[transition-state theory with Eckart tunneling on ωB97M-V//ωB97X-D3(BJ)] gas-phase silylation Ti(N(CH3)2)3Cp + Si2H6 → Ti(N(CH3)2)2(SiH3)Cp + SiH3N(CH3)2 (remark: not checked against measurements): log10 of the rate constant in cm³ molecule⁻¹ s⁻¹ (100 °C, high-pressure limit) = -35.1, log10 of the rate constant in cm³ molecule⁻¹ s⁻¹ (200 °C, high-pressure limit) = -31.5, log10 of the rate constant in cm³ molecule⁻¹ s⁻¹ (300 °C, high-pressure limit) = -29.0, log10 of the rate constant in cm³ molecule⁻¹ s⁻¹ (400 °C, high-pressure limit) = -27.3